Simulation summary

monoclinic Ba2Ag2NpS5 (space group C2/m, #12), evaluated at temperature T = 300 K by r2SCAN+rVV10 → frequency below which phonons contribute 50% of κ_L 32 cm⁻¹, frequency below which phonons contribute 90% of κ_L 88 cm⁻¹